Computed values

r²SCAN0 predicts that sulvanite Cu3VS4 in P-43m has an a-axis lattice constant of 5.421 Å. As measured, it has a = 5.391 Å (sulvanite, X-ray diffraction).